| compound | symmetry | system | functional | calculated energy gap [eV] |
|---|---|---|---|---|
| CsH2I(100) slab | Pmmn, no. 59 | 10.8 Å film | HSE06 | 4.94 |
| CaCu2Al | R-3m | - | r2SCAN | 0.00 |